Simulation summary

At the r2SCAN+rVV10 level, tetragonal Hf₂Bi (I4/mmm, tetragonal) shows an enthalpy of formation of -0.16 eV atom⁻¹.